Computed values

- film of fcc Ag (111) on pyrochlore Ca2Nb2O7 (110): r2SCAN+rVV10 shortest interatomic distance across the interface 2.36 Å, interface dipole potential 0.471 eV
- SiC (110) (F-43m)/cubic KZnF3 (100) interface: r2SCAN+rVV10 with HSE06 band edges E_v(SiC) - E_v(KZnF3) 3.96 eV, E_c(SiC) - E_c(KZnF3) -0.189 eV
- In0.625Ga0.375As/In0.4375Al0.5625As0.75P0.25 on InP(001): HSE06+SOC E_c(In0.4375Al0.5625As0.75P0.25) - E_c(In0.625Ga0.375As) 0.775 eV, E_v(In0.625Ga0.375As) - E_v(In0.4375Al0.5625As0.75P0.25) 0.359 eV, calculated energy gap of In0.625Ga0.375As 0.536 eV, calculated energy gap of In0.4375Al0.5625As0.75P0.25 1.67 eV
- Ga0.4375In0.5625As/In0.5625Al0.4375As0.4375P0.5625 interface on a (001) InP substrate: HSE06+SOC E_c(In0.5625Al0.4375As0.4375P0.5625) - E_c(Ga0.4375In0.5625As) 0.684 eV, E_v(Ga0.4375In0.5625As) - E_v(In0.5625Al0.4375As0.4375P0.5625) 0.397 eV, calculated energy gap of Ga0.4375In0.5625As 0.601 eV, calculated energy gap of In0.5625Al0.4375As0.4375P0.5625 1.68 eV
- I-42d ZnSnSb2(100) on P21/c TaON(11-1): r2SCAN+rVV10 with HSE06 band edges E_v(ZnSnSb2) - E_v(TaON) 2.81 eV, E_c(ZnSnSb2) - E_c(TaON) 0.0995 eV
- R-3c Ga2O3(10-11) on F-43m SiC(110): r2SCAN+rVV10 with HSE06 band edges E_v(Ga2O3) - E_v(SiC) -2.76 eV, E_c(Ga2O3) - E_c(SiC) -0.353 eV; vs experiment: the interface of SiC with Ga2O3 (amorphous): valence band offset 2.8 eV (SiC's edge is the higher, amorphous Ga2O3 with 6H-SiC, by PVD, XPS Kraut method), conduction band offset 0.89 eV (SiC's edge is the higher, amorphous Ga2O3 with 6H-SiC, by PVD, XPS Kraut method)
- film of monoclinic HfZrO4 (001) [ferroelectric hafnia (100)] on orthorhombic Ca2Si (001): r2SCAN+rVV10 ideal work of separation (W_sep) 1.31 J m-2, shortest interatomic distance across the interface 2.30 Å, interface dipole potential 1.15 eV
- film of hexagonal Mg (0001) on tetragonal La2O2Te (103): r2SCAN+rVV10 shortest interatomic distance across the interface 2.05 Å, interface dipole potential 1.08 eV